compound	space group	theory	Rh 4d PDOS per atom integrated over occupied states	centre of gravity of the occupied Rh 4d states with respect to the top of the valence band [eV]	U 6d PDOS per atom integrated over occupied states	centre of gravity of the occupied U 6d states with respect to the top of the valence band [eV]	U 5f PDOS per atom integrated over occupied states	centre of gravity of the occupied U 5f states with respect to the top of the valence band [eV]
tetragonal URh2O6	P4_2/mnm	DFT (r2SCAN)	7.2	-2.91	1.6	-5.42	2.5	-3.18